Calculated properties

[DFT-r2SCAN] Sr3Al2N4 (Pnna): computed lowest direct bandgap = 2.49 eV
[DFT-HSE06] AlBa2NaO4 (Pnma): computed lowest direct bandgap = 4.22 eV, ρ = 4.74 g cm⁻³, energy relative to competing phases = 5 meV per atom
[DFT-HSE06] Al3SbTe6 (P-31c): computed lowest direct bandgap = 2.28 eV, computed electronic band gap Eg with SOC included = 2.02 eV
[DFT-HSE06] AsNaSiTe (Pca21): computed lowest direct bandgap = 2.38 eV